First-principles data

hybrid DFT (HSE06) gives Pd3S4Cl2 [C2/m] a calculated band gap of 1.4 eV.
DFT (r2SCAN) predicts that anti-Ruddlesden-Popper Ba4Bi2O has a calculated band gap of 0.9 eV.
hybrid DFT (HSE06) predicts that hexagonal ThAuIn [P-62m] has a calculated band gap of 0.0 eV.
DFT (r2SCAN) predicts that hexagonal ferric hydroxide [P63] has a calculated band gap of 1.8 eV.
hybrid DFT (HSE06) predicts that Y2Cu2HgTe5 [R3m] has a calculated band gap of 0.9 eV.
DFT (r2SCAN) gives tetragonal VMn2Ru4Sn [P4/mmm] a calculated band gap of 0.0 eV.
hybrid DFT (HSE06) gives orthorhombic Cs5AuSe2 [Imm2] a calculated band gap of 2.5 eV.
DD-RSH-CAM with spin-orbit coupling gives orthorhombic antimony trichloride [Pnma] a calculated band gap of 5.6 eV.